Calculated properties

Task: estimate the a collision-limit estimate on ωB97M(2)//PBE0-D3(BJ) result for the gas-phase reaction Fe(iPr-amd)3 → Fe(iPr-amd)2 + iPr-amd (iPr-amd: N,N'-diisopropylacetamidinato) (remark: not checked against measurements; a ground state's spin is unsure).
Answer: upper limit of log10 k∞ (k∞ in s⁻¹) at 200 °C 2.7, upper limit of log10 k∞ (k∞ in s⁻¹) at 300 °C 6.1 and upper limit of log10 k∞ (k∞ in s⁻¹) at 400 °C 8.5

Q: What does a collision-limit estimate on ωB97M-V//PBE0-D3(BJ) give for the gas-phase reaction Zn(CF3)Cl → Zn(CF3) + Cl (remark: not checked against measurements)?
A: The upper limit of log10 k∞ (k∞ in s⁻¹) at 200 °C is -31.5, the upper limit of log10 k∞ (k∞ in s⁻¹) at 300 °C is -23.0 and the upper limit of log10 k∞ (k∞ in s⁻¹) at 400 °C is -17.0.

Task: estimate the a collision-limit estimate on CCSD(T)//PBE0-D3(BJ) result for the gas-phase reaction Sn(NMe2)3(OiPr) → Sn(NMe2)3 + OiPr (remark: not checked against measurements).
Answer: upper limit of log10 k∞ (k∞ in s⁻¹) at 200 °C -16.0, upper limit of log10 k∞ (k∞ in s⁻¹) at 300 °C -9.7 and upper limit of log10 k∞ (k∞ in s⁻¹) at 400 °C -5.2

Task: estimate the a collision-limit estimate on CCSD(T)//PBE0-D3(BJ) result for the gas-phase reaction GeH3(OEt) → GeH3 + OEt (remark: not checked against measurements).
Answer: upper limit of log10 k∞ (k∞ in s⁻¹) at 200 °C -21.8, upper limit of log10 k∞ (k∞ in s⁻¹) at 300 °C -14.7 and upper limit of log10 k∞ (k∞ in s⁻¹) at 400 °C -9.7

Task: estimate the a collision-limit estimate on r²SCAN-D4//PBE0-D3(BJ) result for the gas-phase reaction Zn(dmp)2 → Zn(dmp) + dmp (dmp: 3-dimethylaminopropyl) (remark: not checked against measurements).
Answer: upper limit of log10 k∞ (k∞ in s⁻¹) at 200 °C -11.1, upper limit of log10 k∞ (k∞ in s⁻¹) at 300 °C -5.3 and upper limit of log10 k∞ (k∞ in s⁻¹) at 400 °C -1.2

Task: estimate the a collision-limit estimate on ωB97M-V//PBE0-D3(BJ) result for the gas-phase reaction TaF2(OH)3 → TaF2(OH)2 + OH (remark: not checked against measurements).
Answer: upper limit of log10 k∞ (k∞ in s⁻¹) at 200 °C -33.9, upper limit of log10 k∞ (k∞ in s⁻¹) at 300 °C -24.8 and upper limit of log10 k∞ (k∞ in s⁻¹) at 400 °C -18.4

Q: What does a collision-limit estimate on CCSD(T)//PBE0-D3(BJ) give for the gas-phase reaction MoEtCl5 → MoCl5 + Et (remark: not checked against measurements)?
A: The upper limit of log10 k∞ (k∞ in s⁻¹) at 200 °C is 12.3.

Q: What does a collision-limit estimate on PBE0-D3(BJ) give for the gas-phase reaction SbMe2Et → SbMe2 + Et (remark: not checked against measurements)?
A: The upper limit of log10 k∞ (k∞ in s⁻¹) at 200 °C is -5.6, the upper limit of log10 k∞ (k∞ in s⁻¹) at 300 °C is -1.3 and the upper limit of log10 k∞ (k∞ in s⁻¹) at 400 °C is 1.7.

Q: What does a collision-limit estimate on PBE0-D3(BJ) give for the gas-phase reaction Co(CO)2(NO)(OH2) → Co(CO)2(NO) + H2O (remark: not checked against measurements)?
A: The upper limit of log10 k∞ (k∞ in s⁻¹) at 200 °C is 11.3, the upper limit of log10 k∞ (k∞ in s⁻¹) at 300 °C is 12.3 and the upper limit of log10 k∞ (k∞ in s⁻¹) at 400 °C is 13.0.

Task: estimate the a collision-limit estimate on PBE0-D3(BJ) result for the gas-phase reaction MoCl(NMe2)4 → Mo(NMe2)4 + Cl (remark: not checked against measurements; the functionals disagree widely).
Answer: upper limit of log10 k∞ (k∞ in s⁻¹) at 200 °C -16.7, upper limit of log10 k∞ (k∞ in s⁻¹) at 300 °C -11.1 and upper limit of log10 k∞ (k∞ in s⁻¹) at 400 °C -7.1

Q: What does a collision-limit estimate on r²SCAN-D4//PBE0-D3(BJ) give for the gas-phase reaction V(nPr)4 → V(nPr)3 + nPr (remark: not checked against measurements)?
A: The upper limit of log10 k∞ (k∞ in s⁻¹) at 200 °C is -1.1, the upper limit of log10 k∞ (k∞ in s⁻¹) at 300 °C is 2.6 and the upper limit of log10 k∞ (k∞ in s⁻¹) at 400 °C is 5.2.

Task: estimate the a collision-limit estimate on r²SCAN-D4//PBE0-D3(BJ) result for the gas-phase reaction TaO(NEt2)3 → TaO(NEt2)2 + NEt2 (remark: not checked against measurements).
Answer: upper limit of log10 k∞ (k∞ in s⁻¹) at 200 °C -18.1, upper limit of log10 k∞ (k∞ in s⁻¹) at 300 °C -11.3 and upper limit of log10 k∞ (k∞ in s⁻¹) at 400 °C -6.5

Task: estimate the a collision-limit estimate on ωB97M-V//PBE0-D3(BJ) result for the gas-phase reaction WCl4(OiPr)2 → WCl4(OiPr) + OiPr (remark: not checked against measurements; unsure, as CCSD(T) disagrees).
Answer: upper limit of log10 k∞ (k∞ in s⁻¹) at 200 °C -8.1, upper limit of log10 k∞ (k∞ in s⁻¹) at 300 °C -3.0 and upper limit of log10 k∞ (k∞ in s⁻¹) at 400 °C 0.6

Task: estimate the a collision-limit estimate on PBE0-D3(BJ) result for the gas-phase reaction SiH3(CH2Ph) → SiH3 + CH2Ph (remark: not checked against measurements).
Answer: upper limit of log10 k∞ (k∞ in s⁻¹) at 200 °C -14.5, upper limit of log10 k∞ (k∞ in s⁻¹) at 300 °C -8.7 and upper limit of log10 k∞ (k∞ in s⁻¹) at 400 °C -4.7

Q: What does a collision-limit estimate on ωB97M(2)//PBE0-D3(BJ) give for the gas-phase reaction B(tBu)Cl2 → BCl2 + tBu (remark: not checked against measurements)?
A: The upper limit of log10 k∞ (k∞ in s⁻¹) at 200 °C is -25.6, the upper limit of log10 k∞ (k∞ in s⁻¹) at 300 °C is -17.7 and the upper limit of log10 k∞ (k∞ in s⁻¹) at 400 °C is -12.2.

Q: What does a collision-limit estimate on CCSD(T)//PBE0-D3(BJ) give for the gas-phase reaction Be(OH)2 → Be(OH) + OH (remark: not checked against measurements)?
A: The upper limit of log10 k∞ (k∞ in s⁻¹) at 200 °C is -46.3, the upper limit of log10 k∞ (k∞ in s⁻¹) at 300 °C is -35.2 and the upper limit of log10 k∞ (k∞ in s⁻¹) at 400 °C is -27.4.

Q: What does a collision-limit estimate on CCSD(T)//PBE0-D3(BJ) give for the gas-phase reaction TiMeCl3 → TiCl3 + Me (remark: not checked against measurements)?
A: The upper limit of log10 k∞ (k∞ in s⁻¹) at 200 °C is -7.0, the upper limit of log10 k∞ (k∞ in s⁻¹) at 300 °C is -2.7 and the upper limit of log10 k∞ (k∞ in s⁻¹) at 400 °C is 0.3.

Q: What does a collision-limit estimate on CCSD(T)//PBE0-D3(BJ) give for the gas-phase reaction Os(PF3)4 → Os(PF3)3 + PF3 (remark: not checked against measurements; a ground state's spin is unsure)?
A: The upper limit of log10 k∞ (k∞ in s⁻¹) at 200 °C is -3.9, the upper limit of log10 k∞ (k∞ in s⁻¹) at 300 °C is 0.2 and the upper limit of log10 k∞ (k∞ in s⁻¹) at 400 °C is 3.1.

Q: What does a collision-limit estimate on ωB97M-V//PBE0-D3(BJ) give for the gas-phase reaction Ti(NH2)(OMe)3 → Ti(OMe)3 + NH2 (remark: not checked against measurements)?
A: The upper limit of log10 k∞ (k∞ in s⁻¹) at 200 °C is -16.0, the upper limit of log10 k∞ (k∞ in s⁻¹) at 300 °C is -9.7 and the upper limit of log10 k∞ (k∞ in s⁻¹) at 400 °C is -5.4.

Q: What does a collision-limit estimate on ωB97M-V//PBE0-D3(BJ) give for the gas-phase reaction Hf(NH2)3(NMe2) → Hf(NH2)2(NMe2) + NH2 (remark: not checked against measurements; a structure keeps a stray imaginary mode)?
A: The upper limit of log10 k∞ (k∞ in s⁻¹) at 200 °C is -30.8, the upper limit of log10 k∞ (k∞ in s⁻¹) at 300 °C is -22.3 and the upper limit of log10 k∞ (k∞ in s⁻¹) at 400 °C is -16.4.

Q: What does a collision-limit estimate on CCSD(T)//PBE0-D3(BJ) give for the gas-phase reaction P(OtBu)3 → P(OtBu)2 + OtBu (remark: not checked against measurements)?
A: The upper limit of log10 k∞ (k∞ in s⁻¹) at 200 °C is -21.7, the upper limit of log10 k∞ (k∞ in s⁻¹) at 300 °C is -14.3 and the upper limit of log10 k∞ (k∞ in s⁻¹) at 400 °C is -9.0.

Task: estimate the a collision-limit estimate on ωB97M-V//PBE0-D3(BJ) result for the gas-phase reaction MoCl5(PH3) → MoCl5 + PH3 (remark: not checked against measurements).
Answer: upper limit of log10 k∞ (k∞ in s⁻¹) at 200 °C 10.2, upper limit of log10 k∞ (k∞ in s⁻¹) at 300 °C 11.3 and upper limit of log10 k∞ (k∞ in s⁻¹) at 400 °C 12.1

Q: What does a collision-limit estimate on PBE0-D3(BJ) give for the gas-phase reaction AgCl(C2Me2) → AgCl + butyne (C2Me2: 2-butyne, butyne: 2-butyne) (remark: not checked against measurements)?
A: The upper limit of log10 k∞ (k∞ in s⁻¹) at 200 °C is 4.1, the upper limit of log10 k∞ (k∞ in s⁻¹) at 300 °C is 6.3 and the upper limit of log10 k∞ (k∞ in s⁻¹) at 400 °C is 7.9.

Task: estimate the a collision-limit estimate on PBE0-D3(BJ) result for the gas-phase reaction Sn(iBu)Cl3 → SnCl3 + iBu (remark: not checked against measurements).
Answer: upper limit of log10 k∞ (k∞ in s⁻¹) at 200 °C -9.7, upper limit of log10 k∞ (k∞ in s⁻¹) at 300 °C -4.5 and upper limit of log10 k∞ (k∞ in s⁻¹) at 400 °C -0.8

Task: estimate the a collision-limit estimate on PBE0-D3(BJ) result for the gas-phase reaction WOCl4(PH3) → WOCl4 + PH3 (remark: not checked against measurements).
Answer: upper limit of log10 k∞ (k∞ in s⁻¹) at 200 °C 12.5

Task: estimate the a collision-limit estimate on ωB97M(2)//PBE0-D3(BJ) result for the gas-phase reaction [Y(NHtBu)3]2 → 2 Y(NHtBu)3 (remark: not checked against measurements).
Answer: upper limit of log10 k∞ (k∞ in s⁻¹) at 200 °C -8.4, upper limit of log10 k∞ (k∞ in s⁻¹) at 300 °C -3.4 and upper limit of log10 k∞ (k∞ in s⁻¹) at 400 °C 0.0

Task: estimate the a collision-limit estimate on PBE0-D3(BJ) result for the gas-phase reaction Ta(iBu)Cl4 → TaCl4 + iBu (remark: not checked against measurements).
Answer: upper limit of log10 k∞ (k∞ in s⁻¹) at 200 °C -3.3, upper limit of log10 k∞ (k∞ in s⁻¹) at 300 °C 0.8 and upper limit of log10 k∞ (k∞ in s⁻¹) at 400 °C 3.7

Q: What does a collision-limit estimate on ωB97M-V//PBE0-D3(BJ) give for the gas-phase reaction MgCl(NEtMe) → MgCl + NEtMe (remark: not checked against measurements)?
A: The upper limit of log10 k∞ (k∞ in s⁻¹) at 200 °C is -13.7, the upper limit of log10 k∞ (k∞ in s⁻¹) at 300 °C is -8.1 and the upper limit of log10 k∞ (k∞ in s⁻¹) at 400 °C is -4.2.

Task: estimate the a collision-limit estimate on PBE0-D3(BJ) result for the gas-phase reaction Ge(NEt2)2 → Ge(NEt2) + NEt2 (remark: not checked against measurements).
Answer: upper limit of log10 k∞ (k∞ in s⁻¹) at 200 °C -8.8, upper limit of log10 k∞ (k∞ in s⁻¹) at 300 °C -3.7 and upper limit of log10 k∞ (k∞ in s⁻¹) at 400 °C -0.2

Task: estimate the a collision-limit estimate on ωB97M(2)//PBE0-D3(BJ) result for the gas-phase reaction ReO3(OH) → ReO3 + OH (remark: not checked against measurements).
Answer: upper limit of log10 k∞ (k∞ in s⁻¹) at 200 °C -31.1, upper limit of log10 k∞ (k∞ in s⁻¹) at 300 °C -22.6 and upper limit of log10 k∞ (k∞ in s⁻¹) at 400 °C -16.6

Q: What does a collision-limit estimate on ωB97M-V//PBE0-D3(BJ) give for the gas-phase reaction BMe2F → BMe2 + F (remark: not checked against measurements)?
A: The upper limit of log10 k∞ (k∞ in s⁻¹) at 200 °C is -61.0, the upper limit of log10 k∞ (k∞ in s⁻¹) at 300 °C is -47.2 and the upper limit of log10 k∞ (k∞ in s⁻¹) at 400 °C is -37.5.

Task: estimate the a collision-limit estimate on ωB97M-V//PBE0-D3(BJ) result for the gas-phase reaction HfBr(OMe)3 → Hf(OMe)3 + Br (remark: not checked against measurements).
Answer: upper limit of log10 k∞ (k∞ in s⁻¹) at 200 °C -30.5, upper limit of log10 k∞ (k∞ in s⁻¹) at 300 °C -21.9 and upper limit of log10 k∞ (k∞ in s⁻¹) at 400 °C -15.8